Computed values

At the PBEsol0 level, Pb2ZrTiO6 (space group Pmm2) (-3% uniaxial strain along [010]) shows a calculated band gap of 4.01 eV.
At the DFT-LDA level, MnCuAl2 (space group P4/mmm) shows a net moment of 0.52 μB per atom.
According to DFT (PBEsol), ScInSi2O7 (space group C2) (-1% (010) biaxial strain) has a mean electron mass of 0.53 electron masses.
At the DFT (PBEsol) level, Zr2Al (space group I4/mcm) (+0.8% biaxial strain in the (001) plane) shows a density of states within about 0.2 eV of the Fermi level of 1.091 states/eV per atom, an energy relative to the unstrained cell of 0.883 meV/atom and a mean in-plane stress, positive in tension of 0.856 GPa.